Computed values

Task: estimate the PBE0-D3(BJ) result for gaseous Pt(C2H4)(CO)3.
Answer: shortest Pt-C distance (centre to ligand) 1.922 Å, longest Pt-C distance (centre to ligand) 2.317 Å, intrinsic atomic orbital charge on the central Pt 0.81 e and Bader charge on the central Pt 0.30 e